{"formula": "product complex for the gas-phase ligand-exchange reaction WH2F4 + BH3 → WH3F3 + BH2F", "case": "spin multiplicity 1", "xc": "ωB97X-D3(BJ)", "d(B–F) for the bond formed by the reaction [Å]": 1.53, "Mayer bond order of the B–F bond formed in the reaction": 0.66}
{"formula": "pre-reactive complex for gas-phase ligand exchange between ZrHF3 and BH3 to form ZrH2F2 and BH2F", "case": "spin multiplicity 1", "xc": "ωB97X-D3(BJ)", "d(B–F) for the bond formed by the reaction [Å]": 3.46, "Mayer bond order of the B–F bond formed in the reaction": 0.00}
{"formula": "vapor-phase conversion of IrHF5 and BH3 into IrH2F4 and BH2F by exchange of ligands", "xc": "ωB97X-D3(BJ)", "newly formed B–F bond distance in product 2 [Å]": 1.32, "Mayer bond order between the newly bonded B and F atoms in the second product": 1.21, "q_Hirshfeld(B) in product 2 [e]": 0.26}